Calculated properties

1. (-111) surface of monoclinic HfO2, bare at first, then loaded with 10.7 HF per nm², 1.31 nm^2 surface supercell: r²SCAN+rVV10 (remark: a rebuilt layer, which a real surface needn't reach) change in vacuum level on surface modification, aligned to the potential in the slab interior 0.52 eV
2. hydroxylated wurtzite ZnO(0001) (5.6 bridging OH/nm²) following adsorption of 0.9 HF/nm², 1.08 nm^2 surface supercell: RPBE//r²SCAN+rVV10 (remark: a rebuilt layer, which a real surface needn't reach; the polar slab has an unscreened field) change in vacuum level on surface modification, aligned to the potential in the slab interior 0.94 eV
3. HF-dosed β-Si3N4(0001) with 6.0 nm⁻² NH2 and 6.0 nm⁻² NH, at HF coverage 4.0 nm⁻², 1.50 nm^2 surface supercell: HSE06//r²SCAN+rVV10 change in vacuum level on surface modification, aligned to the potential in the slab interior 0.73 eV
4. GaN(0001), with OH on three in four of the top Ga atoms and H2O on the rest, after adsorbing 3.8 HCl per nm², 1.05 nm² cell: rev-vdW-DF2//r²SCAN+rVV10 (remark: a rebuilt layer, which a real surface needn't reach; the polar slab has an unscreened field; the starting surface has a lower form) change in vacuum level on surface modification, aligned to the potential in the slab interior 1.49 eV